clean monoclinic HfO2(001) surface, surface Hf atom (bonded to 6 O, and to Cl of the adsorbate; 1.2 Å below the adsorbate-free surface's top heavy atom) beside intact adsorbed BCl3, 0.95 nm⁻² coverage by r2SCAN ΔSCF on r2SCAN+rVV10 geometries (remark: its lab check passed, but had no case like this; the surface is metastable, as it has a lower form; at best metastable, as a reacted form is lower; a bond of the surface opens; less sure for a transition metal in a compound) → Hf 4f7/2 binding energy shift relative to the substrate peak 0.29 eV, Hf 4f7/2 initial-state shift vs. the substrate line 0.16 eV, final-state contribution to the Hf 4f7/2 core-level shift relative to the substrate peak 0.13 eV